{"formula": "Ag2PbSnS4", "sg": "C2/m, monoclinic", "case": "+0.8% uniaxial strain along [100]", "xc": "PBE+D3", "density of states N(E) averaged over approximately EF ± 0.2 eV [states/eV per atom]": 0.217}
{"formula": "ordered W0.25Mo0.75Ni", "sg": "P-6m2, hexagonal", "xc": "DFT (LDA)", "remark": "doubtful: it includes the strain energy of another functional's geometry", "formation energy per atom [eV atom⁻¹]": 0.19}